Calculated properties

| formula | symmetry | system | method | remark | result | observed |
|---|---|---|---|---|---|---|
| Cs₃Ag₃As₂ | R3̄m | in the Cs₃Ag₃P₂ lattice | DFT-PBEsol | without LO-TO splitting | highest optical phonon frequency at Γ 242 cm^-1 | - |
| NbNiGe | I4/mmm | - | DFT-PBEsol | - | directionally averaged resistivity–mean free path product 15.69 10⁻¹⁶ Ω m²; bulk resistivity × MFP, basal plane 19.20 10⁻¹⁶ Ω m²; product of resistivity and electron mean free path along the c direction 11.49 10⁻¹⁶ Ω m²; energy per atom referenced to the P4/nmm structure -1.24 meV/atom; ν_VRH 0.292; speed of sound (longitudinal, polycrystalline) 6.153 km s⁻¹ | - |
| Ga₇P₂AsSb₄ | R3m | - | PET-OMAD-S (machine-learned potential) | - | formation energy -0.17 eV/atom | - |
| Ru₂Ni₄Al₃Ge₃ | I4/mmm | - | DFT-PBEsol | - | incompressibility 184 GPa | - |
| Rb₄AuICl₂ | P2/m | - | SOGGA | - | mean electronic dielectric constant ε_∞ 2.822; static refractive index n(0) averaged over directions 1.680 | - |
| Bi₂Te₂Se | P2₁/m | - | DFT-r2SCAN | - | length of lattice vector a 6.427 angstrom; lattice constant b 4.383 angstrom; cell length c 12.33 angstrom; mass density 7.321 g/cm3; average nearest-neighbor distance 2.907 angstrom; β (conventional cell) 100.8 degrees | Bi2Te2Se (kawazulite, R-3m): density = 7.5 g/cm³ |
| AuFeO₂ | R3̄m | - | DFT-HSE06 | doubtful | calculated band gap 0.88 eV | - |
| MgCN2 | P63/mmc | -3.6% uniaxial strain along [1-100] | DFT-r2SCAN | - | cell volume per atom 10.6 Å³/atom | - |
| ordered In₀.₅Al₀.₅P₀.₅Sb₀.₅ | Pmm2 | - | PET-OMat-S (machine-learned potential) | - | lowest zone-center optical phonon frequency (negative if imaginary) 34.02 cm^-1 | - |
| LaAgZn₂ | F4̄3m | - | DFT-r2SCAN | - | cell volume per atom 21.1 Å³/atom | - |
| La2YTl3S3TeSe2 | P1 | - | MACE-MPA-0 (machine-learned potential) | - | isotropic shear modulus μ (Hill approximation) 15.48 GPa; VRH-averaged elastic modulus E 40.13 GPa; max. Γ phonon freq. (computed cell) 222.7 cm^-1; energy of mixing ΔE_mix (reference states: La₃Tl₃S₃TeSe₂ and Y₃Tl₃S₃TeSe₂, both in space group Cm) 2.404 meV/atom; ν_VRH 0.296; speed of sound (longitudinal, polycrystalline) 2.987 km s⁻¹ | - |
| ordered In₀.₄Al₀.₆P₀.₄Sb₀.₆ | R3m | - | HSEsol | - | calculated E_g^dir 0.263 eV | - |
| HfTiSnO₆ | P312 | P = 3 GPa | DFT-PBEsol | - | lowest zone-center optical phonon frequency (negative if imaginary) 63.47 cm^-1; mean electronic dielectric constant ε_∞ 5.594; static refractive index n(0) averaged over directions 2.365; signed birefringence (n_ε − n_ω) -0.225 | - |
| BiSb₃S₆ | Cm | - | rVV10 | - | formation energy -0.39 eV/atom | - |
| TiGeO₄ | Cmmm | - | LDA+U | - | energy per atom referenced to the I4̄m2 structure -77.59 meV/atom | - |
| SnGeSi₄ | I4̄m2 | - | DFT-PBEsol | - | formation energy 0.09 eV/atom | - |